optB88-vdW//rev-vdW-DF2 predicts that the reaction Ru(C6H6)(chd)* → Ru(cyclo[CH2CHCHCHCHCH])(C6H6)* + H* on Ru(0001) precovered with 5.0 O per nm² (1.59 nm² cell, chd: 1,3-cyclohexadiene) (remark: the same calculation in rev-vdW-DF2 missed its lab check on clean surfaces' barriers; any barrier to entering the layer is left out) has an Ea,app (from the gas-phase reactant) of -0.28 eV. optB88-vdW//rev-vdW-DF2 gives SiH2I2* → SiHI2* + H* on Mo(321) (remark: the same calculation in rev-vdW-DF2 missed its lab check; it probably has a faster way to split; only an estimate, as no saddle converged; a reactant or product has no intact minimum) an Ea,app (from the gas-phase reactant) of -1.35 eV.